Calculated properties

Ge2Te3 in C2/m, temperature: 300; r2SCAN+rVV10; lattice thermal conductivity in r2SCAN with dispersion forces at 300 K in the best direction 0.70 W/(m K); mean lattice thermal conductivity with one isotope of each element at 300 K by the Boltzmann equation in r2SCAN 0.56 W/(m K); share of the heat-carrying phonons' scattering that is by four-phonon collisions at 300 K by the Boltzmann equation in r2SCAN 22.4 %; free path beyond which half of the heat is carried at 300 K by the Boltzmann equation in r2SCAN 3.8 nm; lattice thermal conductivity along a at 300 K by the Boltzmann equation in r2SCAN 0.63 W/(m K); lattice thermal conductivity along b at 300 K by the Boltzmann equation in r2SCAN 0.68 W/(m K)